formula  space group  system  functional  remark  net spin moment [μ_B/atom]
MgZnV2O6  Amm2  spins parallel  GAM  -  0.20
NbCoCu4  F-43m  on the lattice of NbIrCu4  PBEsol+SOC  -  0.02
intermetallic FeCo$_2$Ni  I$\bar{4}$m2  -  HISS  doubtful: the run may have ended in a false, metastable or unconverged electronic or spin state  1.78
intermetallic CoFe$_2$Zn  P4mm  -  r2SCAN meta-GGA  -  1.77
zirconium molybdenum selenide (Zr$_3$MoSe$_6$)  R$\bar{3}$  -  DFT (PBEsol)  -  0.10
cobalt nickel oxide (CoNi$_2$O$_4$)  Fd$\bar{3}$m  on the lattice of CoFe2O4  DFT (PBEsol)  doubtful  0.14
KLa2MnO5  Immm  spins parallel  AM05  -  0.44
iron gallium germanide (Fe$_6$GaGe)  P$\bar{6}$m2  -  EV93  -  1.70
intermetallic TiWMoCo  Imm2  +1% uniaxial strain along [010]  DFT (PBEsol)  -  0.27
Ge$_2$MnSe$_4$  C2/m  spins parallel  BEEF-vdW  -  0.46
V$_3$Te$_2$Se$_2$  C2/m  spins ferromagnetic  r2SCAN meta-GGA  doubtful: it relaxed to a cell whose proportions differ from the given one's by over 8%  1.00
RaCrS2  P4/nmm  spins alternating (110) planes  r2SCAN meta-GGA  -  0.00
strontium rhodium oxide (SrRhO$_3$)  Imma  -  BLYP  -  0.19
Co$_8$InGeAl$_6$  Fmmm  -  DFT (PBEsol)  -  0.10
intermetallic RuCo$_7$  P$\bar{6}$m2  -  HISS  -  1.94
intermetallic MnFe$_2$Co$_4$Pd$_2$  P3m1  -  HSE06 hybrid DFT  -  1.97
vanadium tin oxide (VSnO$_4$)  I4$_1$md  spins parallel  optPBE-vdW  -  0.17
Co3Ni  P-6m2  -  WC  -  1.35
Ag$_2$Sb$_2$MnSe$_6$  C2  C2 order with 44% unlike pairs  r2SCAN+rVV10  -  0.35
intermetallic Ru$_2$Ir$_9$Co  P4/mmm  +2.4% biaxial strain in the (001) plane, other dimensions held  DFT (PBEsol)  doubtful  0.07
manganese chromium oxide (MnCr$_2$O$_8$)  P$\bar{3}$  spins 120° spiral  DFT-LDA  -  0.00
W$_3$Cr$_3$C$_2$N$_4$  P3m1  on the lattice of Nb3Cr3C2N4  MS-B86bl  -  0.57
CrFCl2  Immm  +1% biaxial strain in the (001) plane  vdW-DF-C09  -  0.75
intermetallic FePd$_2$Ni$_5$  I4/mmm  at 1.5 GPa  DFT (PBEsol)  -  0.79